Crystal, Symmetry, Theory, Bulk elastic modulus [GPa]
CrNb15O13, P4/mmm, r²SCAN, 234
ZrMoN2, Pnma, r²SCAN, 291